## reaction Rh(C2H4)2(acac)* → Rh(C2H4)2* + acac* on Rh(211) precovered with 4.5 Si per nm², 1.78 nm² cell, acac: acetylacetonate
rev-vdW-DF2 results
rhodium-oxygen distance in the activated complex (bond being broken): 3.21 Å
ν_imag of the transition state (magnitude, slab frozen): 33 cm^-1
q_Bader(ads) at the TS: -2.15 e
zero-point energy correction to the forward activation energy: -0.07 eV